First-principles data

When AlCa2Pt2Sn3 (space group Cm) is calculated with r²SCAN, the volume per atom is 21.9 A^3/atom. When La10O3Sn4 (space group I4/mmm) is calculated with r²SCAN, the volume per atom is 27.5 A^3/atom. When La6ScTe8 (space group R-3) is calculated with r2SCAN+rVV10, the volume per atom is 33.1 A^3/atom. When As2Ge2Sr (space group P42mc) is calculated with r2SCAN+rVV10, the volume per atom is 25.0 A^3/atom. We ran r2SCAN+rVV10 on C14H10CdN6O6 (space group C2/c) and found that its volume per atom is 10.7 A^3/atom. We ran r²SCAN on MgPd8P2 (space group C2/m) and found that its volume per atom is 15.0 A^3/atom. We ran r²SCAN on AlCo2Mg2 (space group Immm) and found that its volume per atom is 15.4 A^3/atom. We ran r2SCAN+rVV10 on KSeTl (space group P21/m) and found that its volume per atom is 33.6 A^3/atom. We ran r2SCAN+rVV10 on Ba6Bi2NSe (space group P21/c) and found that its volume per atom is 38.7 A^3/atom. We ran r²SCAN on B2Ir3Lu (space group P6/mmm) and found that its volume per atom is 13.2 A^3/atom. When Fe2NbPd6 (space group C2/m) is calculated with r²SCAN, the volume per atom is 14.7 A^3/atom. When CsHS6 (space group P-1) is calculated with r2SCAN+rVV10, the volume per atom is 24.4 A^3/atom. When IrV2Se6 (space group P-1) is calculated with r2SCAN+rVV10, the volume per atom is 20.9 A^3/atom. When Ca2Cu4GeSb3 (space group P-4m2) is calculated with r²SCAN, the volume per atom is 20.3 A^3/atom. When Sr2AgGa (space group Amm2) is calculated with r²SCAN, the volume per atom is 31.5 A^3/atom. We ran r2SCAN+rVV10 on Rb2AuH (space group Cmcm) and found that its volume per atom is 31.9 A^3/atom. We ran r²SCAN on Mg2S8TiY3 (space group R-3m) and found that its volume per atom is 23.5 A^3/atom. We ran r²SCAN on LiO2Tm (space group Pnma) and found that its volume per atom is 11.7 A^3/atom. When CuHf6Pd (space group I4/mmm) is calculated with r²SCAN, the volume per atom is 19.7 A^3/atom. We ran r²SCAN on GaRhZn2 (space group P63/mmc) and found that its volume per atom is 15.1 A^3/atom. We ran r²SCAN on ordered Sc2Mg0.5Zn0.5 (space group P4/mmm) and found that its volume per atom is 22.4 A^3/atom. When LaNaSe4Sr2 (space group P2/m) is calculated with r2SCAN+rVV10, the volume per atom is 29.1 A^3/atom. When Na3O12Pu4 (space group P-1) is calculated with r²SCAN, the volume per atom is 14.8 A^3/atom. We ran r²SCAN on CuSc2Zn16 (space group R3m) and found that its volume per atom is 14.8 A^3/atom. When Ce2LiN3 (space group Immm) is calculated with r²SCAN, the volume per atom is 15.1 A^3/atom. When LiNiSnTm (space group F-43m) is calculated with r²SCAN, the volume per atom is 16.7 A^3/atom. When AgF10PXe2 (space group I4/mcm) is calculated with r2SCAN+rVV10, the volume per atom is 15.3 A^3/atom. When AgCrS4Ti (space group P2) is calculated with r²SCAN, the volume per atom is 19.1 A^3/atom. When VPt5Ge (space group P4/mmm) is calculated with r²SCAN, the volume per atom is 15.6 A^3/atom. When La8As3PTe4 (space group R-3m) is calculated with r2SCAN+rVV10, the volume per atom is 31.2 A^3/atom. We ran r²SCAN on Ge2La3Pd4Si2 (space group Immm) and found that its volume per atom is 21.0 A^3/atom. We ran r²SCAN on GaNb2Ru3 (space group P4/mmm) and found that its volume per atom is 15.0 A^3/atom.